Compound  Symmetry  System  Method  Remark  Result  experiment
Na2Si3O7  C2/c  -  DFT-r2SCAN  -  calculated band gap 5.74 eV  -
cubic strontium hafnate  -  -  DFT-HSE06  -  calculated band gap 5.36 eV  band gap = 6.1 eV (cubic perovskite)
(112)-oriented tetragonal SrAu₂Si₂ surface  I4/mmm  -  DFT-PBE  -  surface energy 0.75 J/m2  -
H in Pd with 100 ppm vacancies at 160 °C  -  -  PBE with harmonic transition-state theory and trapping  -  log10 of the apparent D in m²/s -9.716  -
trigonal K₂Ca₂Si₂O₇  P3̄1m  -  DFT-r2SCAN  -  formation energy -2.96 eV/atom  -
K2Cr2O7  C2/c  -  r²SCAN+U  -  calculated least direct gap 3.03 eV  -
orthorhombic cesium metaarsenite  Pbcm  -  r²SCAN+rVV10  -  net magnetic moment 0.00 μB/atom  -
sulvanite-type Cu₃NbTe₄  -  -  r²SCANh  -  formation energy -0.41 eV/atom  -
BaLa4Y5  P-6m2  (0001) surface  DFT-PBE  -  work function 2.24 eV  -
monoclinic Ba₄Pd₁₁Cd₂H₂  C2/m  -  DFT-r2SCAN  -  density 8.58 g/cm³; energy above competing phases 42 meV/atom; cohesive energy 3.67 eV/atom; states at Fermi level 0.18 per eV per atom  -
tetragonal Pd₂Pt₂SeS₃  P4̄m2  -  r²SCAN+rVV10  -  density 8.42 g/cm³; energy above competing phases 29 meV/atom; cohesive energy 4.58 eV/atom; states at Fermi level 0.06 per eV per atom  -
Ti2HgN  P63/mmc  (0001) surface, another cut  DFT-r2SCAN  -  surface energy 1.86 J/m2  -
(100)-oriented cubic BaAlAc₃Te₃ surface  Pm3̄m  -  r²SCAN+rVV10  -  surface energy 0.55 J/m2  -
HF with O=C(O)C(F)F as an additive (temperature 260 °C, pressure 10000 Pa)  -  -  B3LYP-D3(BJ)  the pressure is the additive's, beside 1,000 Pa of HF  helper's saddle energy on oxide 0.24 eV  -
Si: the Si(001) surface with 1 Cl, 1 P, 1 Si and 2 H added, structure f168bb  -  -  Ours   (PBEsol)  -  energy from the start -2.98 eV  -
monoclinic K₂CuRhCl₆  C2/m  ion: Cu, by: vacancy  the learned potential PET-MAD (on structures that it relaxed and DFT didn't)  -  migration barrier for Cu by vacancies, by a learned potential 1.78 eV  -
rhombohedral lanthanum lutetium oxide  R3c  -  DFT-HSE06  -  calculated least direct gap 5.85 eV  LaLuO3 (perovskite, Pnma): optical gap = 5.6 eV
KW2P3  P63/mmc  (0001) surface, another cut  DFT-PBE  -  surface energy 1.12 J/m2  -
monoclinic Ba₂CuNiN₂  P2₁/m  -  DFT-r2SCAN  -  density 5.70 g/cm³; cohesive energy 4.23 eV/atom  -
tetragonal U₂PtC₂  I4/mmm  -  DFT-r2SCAN  -  density 14.55 g/cm³; energy above competing phases 0 meV/atom; cohesive energy 6.86 eV/atom; states at Fermi level 0.63 per eV per atom  -
BaCdGeS4  Ama2  -  DFT-PBEsol  -  volume 26.0 Å³/atom  -
orthorhombic DyNiGe₂  Cmcm  -  DFT-r2SCAN  4f moments left out  net magnetic moment 0.00 μB/atom  -
tausonite (strontium titanate)  -  -  DFT-r2SCAN  -  net magnetic moment 0.00 μB/atom  -
orthorhombic Mg₃PN  Pnma  -  r²SCAN+rVV10  -  calculated band gap 2.03 eV  -